Ta3P in P42/n, (001) surface, ending in half a plane of TaP over 2 Ta / r2SCAN meta-GGA / workfunction: 4.3 eV
BaLu2O4 in No. 62, (101) surface plane, Lu-terminated, with BaO beneath / r2SCAN meta-GGA / specific surface energy: 2.2 J m-2